AgMg2AlS4 [I-42m] | r2SCAN+rVV10 | theoretical density: 2.98 g/cc | decomposition energy (negative if stable): 24 meV per atom | cohesive energy E_c: 4.13 eV atom⁻¹
Bi2VO5 [Ama2] | r2SCAN+rVV10 | max. atomic moment: 0.67 Bohr magnetons | net magnetization: 0.04 T | energy of the lowest non-ferromagnetic order relative to the ferromagnetic state: -6 meV per magnetic atom
BaTbAgS3 [C2/m] | HSE06 (remark: 4f moments left out) | net spin moment: 0.0 μB/atom
NdIr2 [Fd-3m], (311) surface | PBEsol | work function Φ: 3.8 eV
CuIn3Sb2Te2 [P-4m2] | HSE06+D3 | net spin moment: 0.0 μB/atom
Cu2GaAlS4 [I-4] | HSE06 with spin-orbit coupling where it matters, at 300 K | HSE06 hole DOS mass: 1.11 m_e
Pr2NiIr3(10-11) surface [R-3m], non-spin-polarized | r²SCAN | surface energy: 1.8 J/m^2
β-Mn-type Mo3Al2C(210) surface | r2SCAN+rVV10 | surface energy: 2.7 J/m^2
Ca2In(101) surface [Pnma] | PBEsol | work function Φ: 3.2 eV
Li2MnBr6 [R-3], (01-15) surface | r2SCAN+rVV10 | surface energy: 0.2 J/m^2
MgMnTe2 [P-3m1] | HSEsol | computed VBM–CBM gap: 1.4 eV
Tl2Mo2TeO9 [P21/c] | r2SCAN+rVV10 | mean atomic volume: 16 A^3/atom
LiScGeO4 [Pnma] | r2SCAN+rVV10 | shear modulus: 64 GPa | Young's modulus E: 159 GPa
ZrSb [Cmcm] | r²SCAN | bulk modulus: 96 GPa
Nb2Pt [P4_2/mnm] | r²SCAN | bulk modulus: 226 GPa
sodium dihydrogen phosphide [C2/c] | r2SCAN+rVV10 | theoretical density: 1.59 g/cc | decomposition energy (negative if stable): -15 meV per atom | cohesive energy E_c: 2.61 eV atom⁻¹
vasilite (Pd16S7), (211) facet | RPBE | surface energy: 0.7 J/m^2
Cu2ZnIn2S5 [C2221], elements: metals | r²SCAN | energy cost of the most favourable interchange of two atoms of different species: 0.26 eV
Y10Sn3Sb3 [P-62m] | r2SCAN+rVV10 | computed VBM–CBM gap: 0.0 eV
Ti4ZnIn3 [P4/mmm] | r²SCAN | shear modulus: 66 GPa | Young's modulus E: 163 GPa
calcite-type vanadium borate | r2SCAN+U | shear modulus: 96 GPa | Young's modulus E: 250 GPa
ordered Hg0.25Cd0.75Se [P-4m2] | HSE06 | computed direct gap E_g^dir: 1.04 eV
Zr3VFe8 [R3m] | r²SCAN | theoretical density: 7.42 g/cc | decomposition energy (negative if stable): 45 meV per atom | cohesive energy E_c: 5.06 eV atom⁻¹ | electronic density of states at the Fermi level N(E_F): 0.82 per eV per atom
Ga2SnTe [I-42d] | HSE06 | computed VBM–CBM gap: 0.6 eV
Ir3Si5 [P2_1/c], interstitial Al (Al(i)) | the study of a defect (r2SCAN, against HSE06's band edges) | defect formation enthalpy at mid-gap E_F under the growth conditions most favourable to the defect: 1.38 eV | midgap interstitial formation energy E_form relative to the elemental phase: 0.94 eV
ZrTaN3 [Pnma], N-site vacancy (V(N)) | the study of a defect (r2SCAN, against HSE06's band edges) | defect formation enthalpy at mid-gap E_F under the growth conditions most favourable to the defect: -1.10 eV | E_form (lowest-energy defect site, midgap E_F, growth conditions favouring the defect): -1.10 eV
hexagonal cadmium selenide | r2SCAN+rVV10 | theoretical density: 5.59 g/cc | decomposition energy (negative if stable): -376 meV per atom | cohesive energy E_c: 2.74 eV atom⁻¹; vs lab value: density 5.66 g/cm³ (cadmoselite, wurtzite type, X-ray density), cohesive energy 484 kJ/mol (heats of formation)
Ti15SbS32 [R-3m] | r²SCAN | mean atomic volume: 20 A^3/atom
Na2Sr6Ni(110) surface [Fm-3m], non-spin-polarized | r²SCAN | work function Φ: 2.5 eV
Mn24Ni5 [C2] | r²SCAN | energy cost of the most favourable interchange of two atoms of different species: -0.87 eV
silver tetrachloroaurate(110) surface [C2/c] | r2SCAN+D4 | surface energy: 0.2 J/m^2
CuAlTeS [Cc] | r²SCAN | computed VBM–CBM gap: 1.8 eV